First-principles data

We ran DFT-PBE on SrPbRhO4 (I4mm) and found that its calculated band gap is 0.0 eV.

When a sheet of Sn2CO2 is calculated with DFT-PBE, the calculated band gap is 1.0 eV.

We ran HSE03 on Sc2InAlO6 (R3) (P = 2 GPa) and found that its calculated band gap is 5.4 eV.

When RbSnBr3 (Pm-3m) (biaxially strained by -0.5% in the (111) plane) is calculated with GW (G₀W₀@PBE), the calculated band gap is 1.2 eV.